First-principles data

We ran r2SCAN on Pb substituting for Na in KNa2Au3As2 [R-3m] (1 in 8) and found that its a is 5.834 Å, its mean dopant–neighbour distance over the 14 closest atoms is 3.423 Å and its relative variation of the volume per atom is 0.263 %.
We ran HSE06 on a neutral Pd vacancy (10-fold site) in Pd3Pb2Te2 [Pmmn] (28-atom cell, from the pure elements) (remark: doubtful: it includes the strain energy of another functional's geometry) and found that its ΔEf is 1.13 eV.
When Pb_{Ge} (next to 5 Ni and 4 Pt) in PtNi3Ge2 [#99] (sublattice concentration 1/8) is calculated with PET-OMat-S (machine-learned potential), the substitution energy E_sub is 1.77 eV.
When Rb4In2S5 [P-1] is calculated with HSE06, the calculated widest band gap in the vicinity of the Fermi level is 3.190 eV and the calculated energy gap between occupied and unoccupied states is 3.190 eV.
We ran HISS on ZrNbNiP(010) surface [#11] (3.6 Å thin film) and found that its calculated band gap is 0.00 eV.
When CrRhAs(10-10) surface [#189] (5.5 Å thin film) is calculated with PBEsol (remark: not the ground state), the density of states within about 0.2 eV of the Fermi energy is 0.839 states/eV per atom, the near-EF spin polarization is 32.64 % and the maximum local spin moment is 3.255 μ_B.
When Hf2ZrSnS8 [#12] is calculated with rVV10, the volume is 23.2 Å³/atom.
When V_{Se} (q = 0) (site 2 of 4) in Cd2ZnSSe2 [#156] (calculated in a cell of 36 atoms) is calculated with PBEsol+D3(BJ), the calculated widest band gap in the vicinity of the Fermi level is 0.830 eV and the calculated energy gap between occupied and unoccupied states is 0.830 eV.
We ran PBEsol on MgBe3C4N8 [#23] and found that its conduction-band effective mass is 0.68 m0.
When a neutral Se vacancy (site 1 of 2) in KSe [P-62m] (36-atom cell) is calculated with DD-r2SCANH, the calculated widest band gap in the vicinity of the Fermi level is 2.994 eV and the calculated energy gap between occupied and unoccupied states is 2.994 eV.
When Ti2Co3Si(10-10) surface [#194] (8.3 Å thin film) is calculated with HISS, the calculated band gap is 0.00 eV.
When Bi_{Se} in USiSe [#139] (25% Bi doping) is calculated with mTASK, the density of states within about 0.4 eV of the Fermi energy is 0.952 states/eV per atom, the near-EF spin polarization is 72.99 %, the cell spin magnetic moment is 7.575 μ_B and the maximum local spin moment is 2.168 μ_B.